DFT results

Calculations on tetragonal Au₃Cu₂Ag₃ [P4̄m2] (-1.5% biaxial strain in the (001) plane) with PBE yield a lattice strain perpendicular to the (001) planes of 2.053 %. Calculations on tetragonal YErV₂O₈ [I4̄] (-1.5% biaxial strain in the (001) plane) with PBEsol yield a lattice strain perpendicular to the (001) planes of 1.433 %. With PBE, we obtain for AlTaO4 [I41md] (-1.5% biaxial strain in the (001) plane) a lattice strain perpendicular to the (001) planes of 0.987 %. Calculations on tetragonal Ta₅Ge₃ [I4/mcm] (-0.5% biaxial strain in the (001) plane) with r²SCAN yield a lattice strain perpendicular to the (001) planes of 0.412 %. With PBE, we obtain for tetragonal Ba₂FeTaO₆ [P4/mmm] (-3% biaxial strain in the (001) plane) (remark: not the ground state) a lattice strain perpendicular to the (001) planes of 3.565 %. With PBE, we obtain for tetragonal Zr₃TiN₄ [P4/mmm] (+1.5% biaxial strain in the (001) plane) a lattice strain perpendicular to the (001) planes of -0.735 %. With PBE, we obtain for tetragonal Ni₇Au [P4/mmm] (-3% biaxial strain in the (001) plane) a lattice strain perpendicular to the (001) planes of 3.886 %. With r²SCAN, we obtain for tetragonal TiTa₂Nb₂Ru₅ [P4/mmm] (-1.5% biaxial strain in the (001) plane) a lattice strain perpendicular to the (001) planes of 1.452 %. With PBEsol, we obtain for tetragonal Mn₂Fe₂CoNi₃ [P4mm] (+1.5% biaxial strain in the (001) plane) a lattice strain perpendicular to the (001) planes of -1.290 %. Calculations on tetragonal Cs₂PbCdCl₆ [P4/mmm] (-0.5% biaxial strain in the (001) plane) with PBEsol yield a lattice strain perpendicular to the (001) planes of 0.209 %. With PBEsol, we obtain for CaFeF4 [I4/mcm] (+2.4% biaxial strain in the (001) plane) a lattice strain perpendicular to the (001) planes of -2.382 %. Calculations on tetragonal Hf₂SnSiO₈ [I4̄m2] (+1% biaxial strain in the (001) plane) with LDA yield a lattice strain perpendicular to the (001) planes of -0.631 %. Calculations on Hf2Nb2CrN5 [I4/mmm] (+1.2% biaxial strain in the (001) plane) with PBEsol yield a lattice strain perpendicular to the (001) planes of -0.648 %. Calculations on tetragonal PdAs₂ [I4/mmm] (+1.2% biaxial strain in the (001) plane) with PBE+D3(BJ) yield a lattice strain perpendicular to the (001) planes of -1.397 %. With PBEsol, we obtain for KLaAu4O8 [I-4] (-1% biaxial strain in the (001) plane) a lattice strain perpendicular to the (001) planes of 0.699 %. Calculations on FeCl2 [P42/mnm] (-2.4% biaxial strain in the (001) plane) with PBE (remark: not the ground state) yield a lattice strain perpendicular to the (001) planes of 2.267 %. Calculations on Hf2AgCd [P4mm] (+1.5% biaxial strain in the (001) plane) with PBE yield a lattice strain perpendicular to the (001) planes of -2.092 %. With PBEsol, we obtain for rutile TiO2 [P42/mnm] (+1% biaxial strain in the (001) plane) a lattice strain perpendicular to the (001) planes of -0.619 %. With PBE, we obtain for tetragonal Sc₃In₂N₅ [I4/mmm] (+0.5% biaxial strain in the (001) plane) a lattice strain perpendicular to the (001) planes of -0.404 %. Calculations on HfZrSi2O8 [I-4m2] (+1.5% biaxial strain in the (001) plane) with PBEsol yield a lattice strain perpendicular to the (001) planes of -0.875 %. Calculations on tetragonal TiSiN [I4₁md] (+1.6% biaxial strain in the (001) plane) with PBE yield a lattice strain perpendicular to the (001) planes of -1.245 %. Calculations on tetragonal Ti₂GaAl [P4/mmm] (+2.25% biaxial strain in the (001) plane) with PBE yield a lattice strain perpendicular to the (001) planes of -2.391 %. With PBEsol, we obtain for tetragonal Zn₄ZrSb₂As₂ [P4/mmm] (+1.5% biaxial strain in the (001) plane) a lattice strain perpendicular to the (001) planes of -0.789 %. With PBEsol, we obtain for tetragonal MgZnTe₂ [P4̄m2] (+1% biaxial strain in the (001) plane) a lattice strain perpendicular to the (001) planes of -1.190 %.